DFT results

When R-3 NaBiO3(0001) on Fd-3m MgAl2O4(111) is calculated with r2SCAN+rVV10 with HSE06 band edges, the barrier height for holes going from NaBiO3 to MgAl2O4 is -1.27 eV and the barrier height for electrons going from MgAl2O4 to NaBiO3 is -5.91 eV.